DFT results

## ordered ZnS0.5Te0.5 (Cm, No. 8), Sb substituting for Te (Sb_{Te}) (site 2 of 3), sublattice concentration 1/9
SG4 results
remark: doubtful: it includes the strain energy of another functional's geometry
energy of substitution: 1.24 eV

## CuAg2Mg4 (R-3m, No. 166), Al substituting for Mg (Al_{Mg}) (11-fold site), sublattice concentration 1/16
r2SCAN results
energy of substitution: -0.02 eV

## Ti2Ni-type RhHf2, Sc substituting for Hf (Sc_{Hf}) (6-fold site), sublattice concentration 1/16
optB88-vdW results
remark: doubtful: it includes the strain energy of another functional's geometry
energy of substitution: -0.15 eV

## Pb3La5S (P63/mcm, No. 193), Bi substituting for Pb (Bi_{Pb}), sublattice concentration 1/12
HSE06 results
energy of substitution: -0.69 eV

## CuAgHf2 (P4mm, No. 99), Zn substituting for Ag (Zn_{Ag}), sublattice concentration 1/8
r2SCAN results
energy of substitution: -0.07 eV

## W5Mo7 (C2/m), Mn substituting for W (next to 6 Mo and 2 W), 1 in 15
PBEsol results
energy of substitution: 0.61 eV

## Al4Au3MgSr2 (C222, No. 21), Tl substituting for Al (Tl_{Al}) (site 1 of 3), sublattice concentration 1/12
r2SCAN results
energy of substitution: 0.96 eV

## ordered Ba0.5Sr1.5Zn (P4mm, No. 99), La substituting for Sr (La_{Sr}) (13-fold site), sublattice concentration 1/12
r2SCAN results
remark: doubtful
energy of substitution: 0.02 eV